Simulation summary

r2SCAN meta-GGA run on SrPS4(001) surface [#2], 14.9 Å film finished: EA = 3.6 eV
optB88-vdW run on MgCaSi2P4(100) surface [#82], 9.5 Å film finished: EA = 4.9 eV
DFT (PBEsol) run on CdMg2S2Se(100) surface [#36], 6.2 Å film finished: EA = 3.4 eV
HSE06 hybrid DFT run on strontium palladium fluoride SrPdF6 [#166], (11-20) surface plane, 3.6 Å film finished: EA = 5.4 eV
r2SCAN+SOC run on BaAg2SnS2Se2 [C2], (100) surface, 4.1 Å film finished: EA = 3.6 eV
DFT (PBEsol) run on BaCF(010) surface [#12], 8.7 Å film (remark: doubtful: the cell isn't fully relaxed) finished: EA = 1.2 eV
DFT (PBEsol) run on potassium cadmium tin phosphide K2Cd3SnP4 [#8], (010) surface plane, 8.6 Å film finished: EA = 3.7 eV
PBEsol+SOC run on PdN2O6, neutral vacancy on the N sublattice in a sheet, 36-atom cell (remark: doubtful) finished: EA = 5.9 eV